Simulation summary

Crystal; System; Functional; Remark; Result
bare monoclinic HfO2(-111); Hf atom (bonded to 3 N and 5 C, and to 2 O of the surface) of intact adsorbed HfCp(NMe2)3, coverage 0.76 per nm²; HSE06 ΔSCF on r2SCAN+rVV10 geometries; "its lab check passed, but had no case like this; less sure for a transition metal in a compound"; Hf 4f7/2 relative binding energy (substrate line set to zero) -0.42 eV
OH-terminated α-cristobalite SiO2(101) bearing 4.9 single Si–OH groups per square nanometer; "Hf atom (in C12H15HfS; bonded to 10 C and S, and to O of the surface) of the adsorbed product of the step O-Hf(MeCp)2(OMe)* + H2S → O-Hf(MeCp)2(SH)* + MeOH (earlier: Hf(MeCp)2Me(OMe) binds at O-H and loses Me as CH4), adsorption density 0.61 nm⁻²"; PBEsol ΔSCF on r2SCAN+rVV10 geometries; "not checked against measurements; the product may have lower forms; less sure for a transition metal in a compound"; core-level Hf 4f7/2 binding-energy shift (relative to Hf bonded to O and 11 C in gaseous Hf(MeCp)2Me(OMe)) 0.82 eV